formula; symmetry; case; method; remark; result
Li7Mg5Ni4Ag2; Cm; -1% biaxial strain in the (001) plane; DFT-HSE06; -; D(E) averaged from about 0.4 eV below to about 0.4 eV above EF 0.314 states/eV per atom
Ti5NbIr6; Immm; -; DFT-r2SCAN; -; D(E) averaged from about 0.4 eV below to about 0.4 eV above EF 0.576 states/eV per atom
HfZrNb2Ga2; I4mm; -; rMS-RPBEl; -; D(E) averaged from about 0.4 eV below to about 0.4 eV above EF 0.758 states/eV per atom
MgIn2ZnSn2; Ibam; -; DFT-r2SCAN; -; D(E) averaged from about 0.4 eV below to about 0.4 eV above EF 0.351 states/eV per atom
Zr2Ti2Si3GeTe4; Cc; -; DFT-r2SCAN; -; D(E) averaged from about 0.4 eV below to about 0.4 eV above EF 0.222 states/eV per atom
Pt2Nb2MoWS12; C2; -; rev-vdW-DF2; -; D(E) averaged from about 0.4 eV below to about 0.4 eV above EF 0.501 states/eV per atom
FeIr3; Pm-3m; under biaxial strain of +0.75% in the (111) plane; DFT-r2SCAN; -; "D(E) averaged from about 0.4 eV below to about 0.4 eV above EF 0.914 states/eV per atom; maximum local spin moment 3.126 μB"
Mn3Cr5Fe3Si5; R3m; +1.5% biaxial strain in the (0001) plane; r2SCAN+rVV10; doubtful: the cells may be in different spin or electronic states, so their differences needn't come from the stated change; D(E) averaged from about 0.4 eV below to about 0.4 eV above EF 0.606 states/eV per atom